First-principles data

According to PBEsol, delafossite ScCuO2 in R-3m (at 1.5 GPa) (remark: doubtful) has a harmonic mean of the directional hole effective masses of 0.884 m_e.

According to LDA, cubic Al3In in Pm-3m, no. 221 ((111) plane strained biaxially by -1.5%) has a lowest ω_opt(Γ) (< 0 if imaginary) of 84.36 cm-1.

According to PBE, In2TeS in R-3m has a ΔE_f of -0.32 eV atom⁻¹.

At the PBEsol level, trigonal HfSiCSn in P3m1, no. 156 (using the GeSiCSn cell parameters) shows a mean distance to the closest neighbouring atom of 2.234 Å and a first-shell ⟨d⟩ at the Hf site of 2.413 Å.